Computed values

| Crystal | Symmetry | Theory | Result |
|---|---|---|---|
| HAlO$_{2}$ | Pa$\bar{3}$, cubic | PBEsol | electron effective mass 0.37 m_e |
| Y$_{5}$Pb$_{3}$ | P6$_{3}$/mcm, hexagonal | PBEsol | density 7.826 g/cm³; mean distance to the nearest neighbour 3.106 Å; lattice constant a 8.937 Å; lattice constant c 6.541 Å; mean distance from the Pb site to its 11 nearest neighbours 3.353 Å |
| SnGeBi$_{2}$Te$_{5}$ | Cm, monoclinic | PET-MAD-S 1.6 (machine-learned potential) | volume 34 Å³/atom |
| Ti$_{4}$Ta$_{4}$CN$_{7}$ | Amm2, orthorhombic | r²SCAN+rVV10 | density of states within about 0.4 eV of the Fermi level 0.390 states/eV per atom |